bare amorphous Al$_2$O$_3$ substrate, surface Al atom (bonded to 5 O; 0.9 Å below the surface's top heavy atom) | r²SCAN ΔSCF on r²SCAN+rVV10 geometries (remark: one small patch, and a learned potential made the glass) | aluminum 2p3/2 core-electron binding energy shift (ΔCEBE) from the same level in the substrate -0.22 eV | Al 2p3/2 initial-state shift vs. the substrate line -0.47 eV | Al 2p3/2 final-state shift vs. the substrate line 0.25 eV